Calculated properties

1. monoclinic CaZnGa (C2/m, #12): r²SCAN width of the hyperbolic region 0.00 eV, average interband contribution to Im(ε) in the 800–2500 nm range 26
2. orthorhombic V₁₂CoSi₃ (Pmmm, #47): r²SCAN width of the hyperbolic region 0.00 eV, average interband contribution to Im(ε) in the 800–2500 nm range 63
3. tetragonal AgAl₄ (I4/m, #87): r²SCAN width of the hyperbolic region 0.00 eV, average interband contribution to Im(ε) in the 800–2500 nm range 58
4. Ti6TaRh5 (Immm): r²SCAN width of the hyperbolic region 0.00 eV, average interband contribution to Im(ε) in the 800–2500 nm range 52